DFT results

We ran ωB97M-V/SMD//B3LYP-D4 with no outer waters on the solution equilibrium [Ga(H2O)6]^3+ + C3H5O3^- <=> [Ga(C3H5O3)(H2O)4]^2+ + 2 H2O with water as the solvent (ligand, in any protonation state: L-lactate) (remark: this method missed its lab check; the method's mean absolute error on like measurements is 8.1 log units) and found that its log10 of the binding constant at 25 °C is 12.9 and its standard Gibbs energy of reaction at 25 °C is -73.6 kJ/mol.